First-principles data

C at the Σ5 (310)[001] symmetric tilt grain boundary in bcc Nb, one solute atom per 0.86 nm²
functional: r2SCAN meta-GGA
remark: only its sign was checked against measurements; the two sides sheared, so it depends on the coverage
Rice-Wang change in the work of separation per solute atom (negative if embrittling) (solute at its most stable site on either fracture surface): 0.82 eV
change in the work of separation per area (solute at its most stable site on either fracture surface): 0.15 J/m²

the reaction TiBr3* → TiBr2* + Br* on Si-terminated TiSi(210) (axes b < c < a)
functional: optB88-vdW//rev-vdW-DF2
remark: this method puts whole depositions too far uphill
reaction energy (each species adsorbed separately): 0.43 eV

polycrystalline fcc Rh interconnect line with 1 nm of nonconducting liner, trench twice as deep as wide, 295 K, diffuse walls, grain length a third of the conductor's width
functional: PBEsol + a Boltzmann-Landauer line model
remark: not checked against measurements; some of the line model's inputs missed their lab checks
resistance per length (12 nm wide trench): 829 Ω/μm

amorphous InGaZnO4 of low density (5.53 g/cm³), Zn atom (bonded to 4 O; 3.87 Å from the defect) at interstitial H (charge -1; as H on metal; nearest metals In at 1.7 Å, Zn at 2.7 Å, In at 2.7 Å, Zn at 3.9 Å and Ga at 3.9 Å)
functional: r2SCAN meta-GGA
remark: such values missed their lab check; a learned potential made the glass; usually not the lowest form at this charge; includes a lasting rearrangement of the glass; the sign means little, as η is near 1
quadrupole coupling C_Q of ⁶⁷Zn: -15.4 MHz
field-gradient asymmetry η: 0.93

nickel cluster (n = 6) on a bare NiAl(110) substrate, lowest-energy isomer identified, without surface reaction
functional: RPBE
remark: the same calculation in r2SCAN+rVV10 missed its lab check; a larger cell may hold a lower, longer shape
energy to split into adsorbed clusters of 4 and 2 atoms: 0.91 eV

calcium monosilicide (space group Cmcm, orthorhombic), off-center Cl on the Ca site
functional: RPBE + defect scattering theory
remark: not checked against measurements
residual resistivity in the dilute limit (averaged over directions): 57.1 μΩ cm per at.%

amorphous In-Ga-Zn-O (In:Ga:Zn = 3:1:2), O atom (bonded to 1 In, 1 Ga and 2 Zn; to 1 In, 1 Ga and 1 Zn without the defect; 2.77 Å from the defect) at an O vacancy holding two H (charge +2; as one H on metal and a hydroxyl; the missing O was bonded to 1 In, 1 Ga and 2 Zn; nearest metals Zn at 1.7 Å, Ga at 2.0 Å, Zn at 2.1 Å, In at 3.0 Å and Ga at 3.4 Å)
functional: r2SCAN meta-GGA
remark: not checked against measurements; a learned potential made the glass; includes a lasting rearrangement of the glass; without the cell's charged background, about 0.2 eV higher per unit of positive charge; with the core hole its sign may differ
initial-state O 1s binding-energy shift (relative to its element's mean in the defect-free film): -0.05 eV
initial-state O 1s binding-energy shift (relative to the same atom without the defect): -0.12 eV

β-Si3N4 (space group P63/m), Pt on Si's site, in its lowest form at each charge
functional: DD-r2SCAN
remark: not checked against measurements
transition level above valence band (0/-1): 2.50 eV
pressure coefficient of the transition level's height above the valence band (0/-1): 13 meV/GPa
pressure coefficient of the transition level's depth below the conduction band (0/-1): 1 meV/GPa

polar orthorhombic (Pca21) ZrO2 with Be on 9.38% of the cation sites and compensating vacancies on 4.69% of the O sites, stress-free, one quasi-random Zr29Be3O61 cell
functional: HSE06 hybrid DFT
remark: not checked against measurements; a more distorted form of the stress-free polar phase is lower
computed band gap (counting any defect levels): 5.34 eV

Ga(OH)⁺ + F + 2e⁻ channel in electron ionization of gaseous GaF(OH)
functional: PBE0-D3(BJ)//ωB97X-D3(BJ)
remark: not checked against measurements
thermochemical threshold energy at 0 K: 12.67 eV

silicon, Ca_Si, q = +1, spin 1/2, with off-center relaxation of Ca, phonon-electron scattering omitted
functional: r2SCAN + T-matrix and Boltzmann transport
remark: this method missed its lab check on dopants that give free carriers; leaves out scattering by the defect's spin or reorientation; rough, as its spin state depends on the k-points; rough, as an atom is too loosely held to be harmonic; its structure depends on the supercell's size
lattice thermal conductivity at 300 K (1e17 defects/cm³): 163 W/(m K)
lattice thermal conductivity at 300 K (1e18 defects/cm³): 153 W/(m K)
lattice thermal conductivity at 300 K (1e19 defects/cm³): 112 W/(m K)
lattice thermal conductivity at 300 K (1e20 defects/cm³): 44.4 W/(m K)

gas-phase reaction Si5H12 + H2O → Si(SiH3)3(OH) + SiH4
functional: r2SCAN-D4//PBE0-D3(BJ)
remark: not checked against measurements
reaction enthalpy at 298 K: -42.5 kJ/mol

the aqueous equilibrium [TaO(OH)3(H2O)2] + HF ⇌ [TaF(OH)4(H2O)] + H2O
functional: ωB97M-V/SMD//B3LYP-D4 with 12 explicit outer waters plus a DLPNO-CCSD(T) correction found without them
remark: not checked against measurements, and ωB97M-V/SMD's mean absolute error on binding constants is 1.8 log units
log10 of the equilibrium constant at 25 °C: 1.6

OH-terminated amorphous Ta₂O₅ (4.7 OH nm⁻²), reaction O-H* + Ru(EtCp)(dmpd) → O-Ru(dmpd)* + EtCpH (Ru(EtCp)(dmpd) = (2,4-dimethylpentadienyl)(ethylcyclopentadienyl)ruthenium), simulation cell cross-section 1.27 nm²
functional: r2SCAN+rVV10
remark: not checked against measurements; one patch of a glass that a learned potential made; the slab has a lower form
reaction energy (from the separated reactants to the adsorbed products): -0.79 eV
reaction energy (from the separated reactants to the separated products): 1.26 eV
desorption energy of the gaseous product: 2.04 eV

polar o-HfO₂ with 12.5% of the cations replaced by B and 3.12% of the O sites left vacant as compensation, unstressed, one Hf₂₈B₄O₆₂ special quasi-random structure, single-domain, long axis labelled 1, positive 3 along the polarization relative to the fluorite parent phase
functional: GGA-PBEsol
remark: not checked against measurements
piezoelectric constant e33: -0.86 C/m²
piezoelectric constant e31: -1.24 C/m²
piezoelectric constant e32: -0.76 C/m²
piezoelectric constant e15: -0.27 C/m²
piezoelectric constant e24: 0.27 C/m²

CH3CHCHN(CH3)CH3 adsorbed on Al-terminated θ-CuAl2(001)
functional: rev-vdW-DF2
zero-point energy change on adsorption: 0.03 eV
net Bader charge on the adsorbate: -1.52 e
work function change on adsorption (one adsorbate per 1.46 nm²): -0.54 eV
highest harmonic wavenumber of the adsorbate: 3037 cm-1

hydroxylated (101) surface of α-cristobalite SiO₂, 4.9 OH nm⁻², all single silanols, reaction O-Hf(NEtMe)3* + H2Se → O-Hf(NEtMe)2(SeH)* + HNEtMe (co-reactant's ligand exchange; following O-H* + Hf(NEtMe)4 → O-Hf(NEtMe)3* + HNEtMe; the grafted Hf is bonded to one O and one OH of the surface), periodic surface cell, 1.63 nm²
functional: ωB97M-V//r2SCAN+rVV10
remark: r2SCAN+rVV10 missed its lab check on barriers; a lower path may exist; includes a rearrangement after desorption
overall barrier (largest rise from any state to a later one, desorption included): 0.76 eV

amorphous Ga-Zn-O with Ga:Zn = 1:1, Ga atom (neighbours O at 1.78, 1.83, 1.84 and 1.87 Å; nearest metal Ga at 3.00 Å; 4.94 Å from the defect) at an O vacancy holding one H (charge 0; as H on metal; the missing O was bonded to 2 Ga and 2 Zn; nearest metals Zn at 1.9 Å, Ga at 2.1 Å, Ga at 2.1 Å, Zn at 2.3 Å and Zn at 3.2 Å)
functional: LAK on r2SCAN geometries
remark: a learned potential made the glass; this form is never the stable one in HSE06
net s spin on the atom (in its PAW sphere): -0.002 electrons
net p spin on the atom (in its PAW sphere): -0.003 electrons
net d spin on the atom (in its PAW sphere): 0.000 electrons

bare Ru(0001) surface, Mo atom (in ClMoO2; bonded to 2 O and Cl, and to Ru of the surface) of the adsorbed product of the step MoO2Cl2 → MoO2Cl* + Cl*, adsorbate coverage of 0.99 per nm²
functional: r2SCAN+rVV10
remark: the product may have lower forms
bond length Mo-O: 1.78 Å
bond length Mo-Cl: 2.27 Å
bond length Mo-Ru (to the surface): 2.48 Å
height above the adsorbate-free surface's top heavy atom: 2.1 Å

aqueous cleavage of the Si-O bond of Si(C2H5)(OH)2-OSiH3 (a cluster model of a low-k film or a silane's monolayer) by OH⁻, 3 added explicit waters, c(etchant) = 1 mol/L, along the associative path
functional: r2SCAN-D4/SMD//B3LYP-D4
remark: this method missed its lab check; the change with temperature is unreliable
log10 of the Eyring rate per bond in s⁻¹ (80 °C, 1 mol/L of etchant): 2.6

gas-phase reaction Zn(tBu)Cl → ZnHCl + Me2C=CH2
functional: PBE0-D3(BJ)
remark: not checked against measurements
activation enthalpy at 298 K (one step): 215.2 kJ/mol
activation entropy at 298 K and 1 bar (one step): 9 J/(mol K)

O_i defect in amorphous In-Ga-Zn oxide, cation ratio In:Ga:Zn = 2:1:1, at a site where it rests at charge 0 as a peroxide ion, with O bonded to In at 2.18 Å, Ga at 2.19 Å, In at 2.24 Å, and O bonded to In at 2.11 Å
functional: DD-PBE0
remark: a learned potential made the glass; not checked against measurements, and a related check on crystals missed; one site in one model
transition level below conduction band (0/-2): 1.15 eV
transition level above valence band (0/-2): 2.00 eV

interstitial F at the metastable form of the coincidence interface of Si-terminated NiSi2(111) with O-terminated α-quartz SiO2(0001), one solute atom per 0.88 nm², with SiO₂ strained 2.4% and 2.4% to fit a 7:4 surface-cell match at 19.1° rotation
functional: r2SCAN meta-GGA
remark: not checked against measurements; an idealized interface, with no sites tried inside the SiO2; the partner has distorted; the clean interface may be only metastable; the fracture surfaces are metastable; the conductor would break within itself first; the bare oxygen-rich face may have a lower form
free-surface segregation energy from an interstitial site in bulk NiSi2 (negative if bound) (solute on the NiSi2 fracture surface): -4.28 eV

reaction [Bi(H₂O₂)(OH)(H₂O)₄]²⁺ ⇌ [Bi(HO₂)(OH)(H₂O)₃]⁺ + H₂O + H⁺ in aqueous solution, ligand, in any protonation state: peroxide
functional: ωB97M-V/SMD//B3LYP-D4 with no outer waters and a literature proton hydration energy
remark: this method missed its lab check; the method's mean absolute error on like measurements is 4.1 log units
pKa at 25 °C: -3.3
standard Gibbs energy of reaction at 25 °C: -19.0 kJ/mol

the gas-phase abstraction SiH(CH3)3 + OH → Si(CH3)3 + H2O
functional: ωB97M-V//ωB97X-D3(BJ)
Eckart tunneling factor at the highest transition state (100 °C): 1
Eckart tunneling factor at the highest transition state (200 °C): 1
Eckart tunneling factor at the highest transition state (300 °C): 1
Eckart tunneling factor at the highest transition state (400 °C): 1

Bi₅HfLa₃ (space group P6₃/mcm, hexagonal), r2SCAN-optimized geometry
functional: r2SCAN meta-GGA
remark: without dispersion, so weakly bound layers or chains may lie too far apart
mean Fermi velocity: 7.50 ×10⁵ m/s

monoclinic (P21/c) Hf0.75Zr0.25O2, stress-free, one quasi-random Hf24Zr8O64 cell
functional: r2SCAN meta-GGA
remark: not checked against measurements
mean optical permittivity: 4.63

bare Cu(111), reaction RuO4 → RuO4* (between the inhibitors) at a full inhibitor layer of benzenethiol (bound by PhSH → C6H5S* + ½ H2; 5.4 per nm²), less one molecule per cell,, 1.48 nm² cell, gas at 10 Pa
functional: transition-state theory on rev-vdW-DF2//r2SCAN+rVV10
remark: not checked against measurements; from a constrained structure, not a true saddle; the adsorbed precursor is ionized, so this holds only at about one per cell; the inhibitors move aside, over an unknown barrier; the top may be a constrained point on the way into the layer; with estimated vibrations
Arrhenius activation energy of the reaction from the adsorbed state (250 °C): 0.98 eV
log10 of the rate constant of the reaction from the adsorbed state in s⁻¹ (250 °C): 2.6

GaN(10-10), with one F on each top Ga and one H on each top N, surface Ga atom (bonded to 4 N; 2.5 Å below the surface's top heavy atom; one of 6 alike)
functional: PBEsol ΔSCF on r2SCAN+rVV10 geometries
remark: its lab check passed, but had no case like this; its calibration, in a metal, may not carry over
core-level Ga 2p3/2 binding energy (from the vacuum level, calibrated to one measured line): 1123.72 eV

polar o-HfO₂ with 3.12% of the cations replaced by Sr and 1.56% of the O sites left vacant as compensation, (111)-oriented film at -3% epitaxial strain, biaxial, one Hf₃₁SrO₆₃ special quasirandom structure, uniform switching in which polar layers become spacers and vice versa
functional: r2SCAN meta-GGA
remark: the same calculation in r2SCAN+rVV10 missed its lab check; real films switch at far lower fields
intrinsic coercive field from the path's steepest slope (forward): 13.5 MV/cm
intrinsic coercive field from the path's steepest slope (backward): 17.1 MV/cm

disilicon dinitride oxide (space group Cmc2₁, orthorhombic), F_O-V_N, charge +1, spin 1/2, about C1 symmetry, nucleus: Si with 1 O at 1.61 Å and 2 N at 1.70 to 1.73 Å, with the most spin
functional: DD-PBE0 on HSE06 geometries
remark: this charge is never the stable one; the isotropic part lacks core polarization
isotropic ²⁹Si hyperfine coupling a: -357 MHz
axial ²⁹Si hyperfine coupling b (A∥ = a + 2b): -29.5 MHz

gas-phase electron-impact dissociative ionization MoO₂(NH₂)₂ + e⁻ → NH₂⁺ + MoO₂(NH₂) + 2e⁻
functional: PBE0-D3(BJ)//ωB97X-D3(BJ)
remark: not checked against measurements
thermochemical threshold energy at 0 K: 14.83 eV